Calculated properties

With DFT-r2SCAN, we obtain for the point defect Vac(C)⁰ in MnCO₃ (manganous carbonate) (P2/c) (cell size N_atoms = 40) (remark: not the ground state) a net spin moment of the cell of 36 μB and a largest spin moment on one atom of 4.452 μB.

Calculations on a substitutional gadolinium impurity at the silver site in stannite-type Ag<sub>2</sub>ZnSnS<sub>4</sub> (sublattice concentration 1/8) with DFT-PBEsol (remark: doubtful) yield a net spin moment of the cell of 6.728 μB and a largest spin moment on one atom of 6.785 μB.

With DFT-HSE06, we obtain for a substitutional tin impurity at the phosphorus site (4-fold site) in Sr<sub>2</sub>Zn<sub>2</sub>P<sub>3</sub> (P-1) (sublattice concentration 1/12) (remark: doubtful) a net spin moment of the cell of 0.499 μB and a largest spin moment on one atom of 0.129 μB.

With DFT-PBEsol, we obtain for a substitutional oxygen impurity at the fluorine site (site 1 of 3) in SrMnF<sub>5</sub> (C2/c) (sublattice concentration 1/20) (remark: not the ground state) a net spin moment of the cell of 15 μB and a largest spin moment on one atom of 3.294 μB.

Calculations on the neutral oxygen vacancy (site 1 of 3) in K<sub>2</sub>TaNbO<sub>6</sub> (Imm2) (supercell of 30 atoms) with TM (remark: doubtful: the moment doesn't fit the electron count, so bands are partly filled on this k-mesh) yield a net spin moment of the cell of 0.749 μB and a largest spin moment on one atom of 0.085 μB.

Calculations on the neutral silicon vacancy in MgZrSi<sub>2</sub>O<sub>7</sub> (C2) (supercell of 33 atoms) with WC yield a net spin moment of the cell of 4 μB and a largest spin moment on one atom of 0.512 μB.

Calculations on a substitutional silver impurity at the cadmium site (site 3 of 3) in Cd<sub>3</sub>Ga<sub>2</sub>HfO<sub>8</sub> (P1) (sublattice concentration 1/6) with DFT-PBEsol (remark: doubtful: it relaxed to a cell whose proportions differ from the given one's by over 8%) yield a net spin moment of the cell of 1 μB and a largest spin moment on one atom of 0.303 μB.

With DFT-PBEsol, we obtain for the neutral fluorine vacancy in rhombohedral ScF<sub>3</sub> (R-3c) (supercell of 32 atoms) a net spin moment of the cell of 1 μB and a largest spin moment on one atom of 0.119 μB.

Calculations on a substitutional tungsten impurity at the tin site in chalcopyrite ZnSnP<sub>2</sub> (I-42d) (sublattice concentration 1/8) with r²SCAN+rVV10 yield a net spin moment of the cell of 2 μB and a largest spin moment on one atom of 1.036 μB.

Calculations on As substituting for S (site 3 of 3) in La3NiAlS7 (P63) (1 in 28) with vdW-DF2 (remark: not the ground state; doubtful: the moment doesn't fit the electron count, so bands are partly filled on this k-mesh) yield a net spin moment of the cell of 8.042 μB and a largest spin moment on one atom of 1.195 μB.

Calculations on a substitutional bismuth impurity at the calcium site in CaMnF<sub>5</sub> (C2/c) (sublattice concentration 1/4) with DFT-r2SCAN (remark: not the ground state) yield a net spin moment of the cell of 17 μB and a largest spin moment on one atom of 3.694 μB.

With HISS, we obtain for a substitutional manganese impurity at the cobalt site in CoNiCuSi (F-43m) (sublattice concentration 1/8) (remark: doubtful) a net spin moment of the cell of 15.54 μB and a largest spin moment on one atom of 3.841 μB.